DFT results

Sb₂S₃(100) (Pnma)/BiOBr(001) (P4/nmm) heterostructure / r²SCAN+rVV10 with HSE06 band edges / ΔEv (Sb₂S₃ relative to BiOBr) 1.90 eV / ΔEc (Sb₂S₃ relative to BiOBr) 0.893 eV
Fm-3m ScN(100) on Fm-3m SrSe(100) / r²SCAN+rVV10 with HSE06 band edges / ΔEv (ScN relative to SrSe) 0.694 eV / ΔEc (ScN relative to SrSe) -1.32 eV
GeSe(001) (Pnma)/InS(100) (Pnnm) heterostructure, coincidence cell 2 / r²SCAN+rVV10 with HSE06 band edges / ΔEv (GeSe relative to InS) 0.794 eV / ΔEc (GeSe relative to InS) 0.238 eV
F-43m GaP(111)B on R-3m RbHoS2(0001) / r²SCAN+rVV10 with HSE06 band edges (remark: 4f levels left out) / ΔEv (GaP relative to RbHoS₂) 0.962 eV / ΔEc (GaP relative to RbHoS₂) 0.0189 eV
CsF(100) (Fm3̄m)/InF₃(112̄0) (R3̄c) heterostructure / r²SCAN+rVV10 with HSE06 band edges / ΔEv (CsF relative to InF₃) 3.59 eV / ΔEc (CsF relative to InF₃) 4.50 eV
Ho₂O₃(110) (Ia3̄)/MgO(100) (Fm3̄m) heterostructure / r²SCAN+rVV10 with HSE06 band edges (remark: 4f levels left out) / ΔEv (Ho₂O₃ relative to MgO) 0.0375 eV / ΔEc (Ho₂O₃ relative to MgO) -1.12 eV
P63/mmc MoS2(0001) on Pnma GdGaO3(110) / r²SCAN+rVV10 with HSE06 band edges (remark: 4f levels left out) / ΔEv (MoS₂ relative to GdGaO₃) 2.13 eV / ΔEc (MoS₂ relative to GdGaO₃) -2.24 eV
Al₅C₃N(0001) (P6₃/mmc)/SnSe(010) (Cmcm) heterostructure / r²SCAN+rVV10 with HSE06 band edges / ΔEv (Al₅C₃N relative to SnSe) -0.667 eV / ΔEc (Al₅C₃N relative to SnSe) 1.14 eV
Si₃Ge(112) (P4̄m2) [diamond structure (110)]/AlN(112̄0) (P6₃mc) heterostructure / r²SCAN+rVV10 with HSE06 band edges / ΔEv (Si₃Ge relative to AlN) 3.12 eV / ΔEc (Si₃Ge relative to AlN) -1.70 eV
SrHCl(001) (P4/nmm)/La₂O₂Te(101) (I4/mmm) heterostructure / r²SCAN+rVV10 with HSE06 band edges / ΔEv (SrHCl relative to La₂O₂Te) -3.78 eV / ΔEc (SrHCl relative to La₂O₂Te) -1.35 eV
CrN(100) (Fm3̄m)/NaBr(100) (Fm3̄m) heterostructure / r²SCAN+rVV10 with HSE06 band edges / ΔEv (CrN relative to NaBr) 2.75 eV / ΔEc (CrN relative to NaBr) -0.964 eV
F-43m LuNiSb(110) on P63/mmc MoTe2(0001) / r²SCAN+rVV10 with HSE06 band edges / ΔEv (LuNiSb relative to MoTe₂) 0.899 eV / ΔEc (LuNiSb relative to MoTe₂) 0.0343 eV